Cs4AuHCl2 (space group P2/m), Se substituting for Cl (site 1 of 2), 1 in 8 / r2SCAN+rVV10 (remark: doubtful: it includes the strain energy of another functional's geometry) / substitution energy 3.2 eV
Rh₅Pt₂ (100) (space group I4/mmm, no. 139), film thickness 5.4 Å / DFT-PBEsol (remark: doubtful: the cells may differ in a second way, such as a distortion that only some of them made, so their differences needn't come from the stated change) / surface energy 2.5 J/m²
Cs2PbF6 (space group P-3m1), (11-20) surface, 12.8 Å film / DFT (LDA) / ionization potential 8.2 eV
Ba₂TlPCl₂ (space group P-6m2, no. 187), neutral chlorine-on-phosphorus antisite defect (Cl_P), 24-atom supercell / DFT (r2SCAN) / mean outward shift of the defect site's first shell of neighbours 0.165 Å / largest shift of a host atom 0.660 Å
Sr₂TaTiNi₂As₄ (space group C222, no. 21) / r2SCAN+rVV10 / volume 20 Å³ per atom
Y₂Hf₂Ir₃ (10-11) (space group R-3m, no. 166), film thickness 3.9 Å / DFT-PBEsol / work function 2.8 eV
Heusler Co2MnGa (space group Fm-3m), Pb substituting for Ga, 1 in 8 / PBEsol+DMFT / largest lasting moment of a d shell in the paramagnet 3.393 μB / largest instantaneous moment of a d shell 3.581 μB
InSnSb (11-20) (space group P3m1, no. 156), film thickness 10.7 Å / DFT (r2SCAN) / surface energy 0.4 J/m²
Ru₃GaAl₂ (010) (space group Cmmm, no. 65), film thickness 19.0 Å / DFT (r2SCAN) / work function 4.8 eV
LaAg₂Zn (space group R-3m, no. 166) / HSE12+SOC / calculated band gap 0.0 eV
Ti₂PdSi₂ (100) (space group P4/mbm, no. 127), film thickness 12.4 Å / DFT-PBEsol / density of states within about 0.2 eV of the Fermi level 0.735 states/eV per atom
Pb₂ZrNbO₆ (space group R3m, no. 160), gallium dopant on a lead site (Ga_Pb) (site 1 of 2), 1 out of 8 / DFT-PBEsol / density of states within about 0.4 eV of the Fermi level 0.308 states/eV per atom
AgZn2BO4 (space group I222) / DFT (r2SCAN) / lattice constant a 4.761 Å / lattice constant b 4.762 Å / lattice constant c 7.362 Å / density 6.237 g/cm³ / mean distance to the nearest neighbour 1.722 Å / mean distance from B to its 4 nearest neighbours 1.488 Å
Ru₂Ge (space group Pnma, no. 62) / BEEF-vdW / density of states within about 0.4 eV of the Fermi level 0.942 states/eV per atom
ordered In₀.₂Ga₀.₆Al₀.₂N (space group R3m, no. 160), neutral nitrogen vacancy (V_N) (site 3 of 5), 40-atom supercell / hybrid DFT (HSE06) / largest spin moment on one atom 0.050 μB
Ti5Mo3C2N2 (space group C2), P substituting for C (next to 3 Mo and 3 Ti), 1 in 6 / BEEF-vdW / density of states within about 0.4 eV of the Fermi level 0.709 states/eV per atom
ScNb2B6 (space group P6/mmm) / DFT-PBEsol / density of states within about 0.2 eV of the Fermi level 0.213 states/eV per atom / shear modulus (Hill average) 238.1 GPa / Young's modulus (Hill average) 552.5 GPa / elastic constant C11 611.6 GPa / elastic constant C12 83.15 GPa / elastic constant C13 152.4 GPa
Y6Ru5Ag, (001) film, about 7 Å thick ({110} on the underlying cubic axes), with Rh for the outermost Ru / DFT (LDA) (remark: doubtful) / density of states within about 0.2 eV of the Fermi level 0.640 states/eV per atom
Pt2PdCu3 (space group P4/mmm) / MACE-MPA-0 (machine-learned potential) / shear modulus (Hill average) 53.96 GPa / Young's modulus (Hill average) 145.3 GPa / elastic constant C11 245.7 GPa / elastic constant C12 86.43 GPa / elastic constant C13 146.9 GPa / elastic constant C33 169.3 GPa
AcAuAsH (space group P3m1), Pb substituting for Au, 1 in 8 / DFT (r2SCAN) (remark: doubtful) / substitution energy 2.6 eV
NaAgTeI₆ (space group R3, no. 146) / rVV10 / energy of formation -0.7 eV per atom
Pd₇SnGe₂ (100) (space group I4/mmm, no. 139), film thickness 8.0 Å / r2SCAN+SOC / density of states within about 0.2 eV of the Fermi level 0.430 states/eV per atom
Ba₃Ni₂O₆ (space group I4/mmm, no. 139) / DFT-PBEsol / calculated band gap 0.0 eV
BaPd₆Ge₄ (space group P-6m2, no. 187), tin dopant on a germanium site (Sn_Ge) (9-fold site), 1 out of 12 / MACE-MPA-0 (machine-learned potential) / substitution energy 0.0 eV